Calculated properties

LDA gives Cu₂MnSiSe₄ (I4̄2m, tetragonal) (+1.6% biaxial strain in (001), no Poisson relaxation) a net magnetic moment of 0.62 μB/atom.

HISS gives Sr₂Cd₂SiGe (P4mm, tetragonal) (in the Sr₂Mg₂SiGe lattice) a calculated band gap of 0.00 eV.

r2SCAN predicts that diyttrium carbide (Y₂C) (Cmcm, orthorhombic) has a density of 4.456 g/cm³, a mean distance to the nearest neighbour of 2.439 Å, a lattice constant a of 3.572 Å, a lattice constant b of 15.49 Å, a lattice constant c of 5.112 Å and a shortest distance from Y to another atom of 2.410 Å.

r2SCAN gives the calcium magnesium selenide CaMg₅Se₆ (C2/m, monoclinic) a mean electron effective mass of 0.36 m_e.